Crystal, Symmetry, Case, Functional, Remark, ⁸⁹Y isotropic hyperfine coupling constant [MHz], Anisotropic ⁸⁹Y hyperfine parameter b (A∥ = a + 2b) [MHz]
cubic Y2O3, Ia-3, "Zn on Y's site, charge +1, spin 1, on the Y site with 6 O at a mean 2.28 Å, about C2 symmetry, nucleus: Y with 6 O at 2.24 to 2.33 Å, 2.26 Å from the atom with the most spin, mean of 2 alike", HSE06, "a lower, rearranged state exists; the isotropic part lacks core polarization", 4.17, 0.08